Computed values

formula & case & theory & remark & ²H quadrupolar coupling constant (C_Q) [MHz] & electric field gradient asymmetry parameter \\
\hline
non-crystalline InGaZnO$_4$ & H atom (of a hydroxyl; nearest O at 0.973 and 2.13 Å; its O has In at 2.24 Å (which has 5 O), In at 2.28 Å (6 O), In at 2.40 Å (5 O)) at interstitial H (charge -1; as a hydroxyl; nearest metals Zn at 2.4 Å, Zn at 2.6 Å, In at 2.8 Å, In at 2.8 Å and In at 2.9 Å) & LAK on r²SCAN geometries & such values missed their lab check, which had only other elements; a learned potential made the glass; it may ionize in a larger cell; metals trap two of the electrons, and in HSE06 such forms are almost never as stable as charge +1 & 0.275 & 0.04 \\